## B at the Σ11 (113)[1-10] symmetric tilt grain boundary in bcc W, one solute atom per 1.00 nm²
RPBE results
remark: the same calculation in r2SCAN missed its lab check
E_seg at the most stable segregation site, relative to an interstitial site in bulk W (negative if bound): -4.12 eV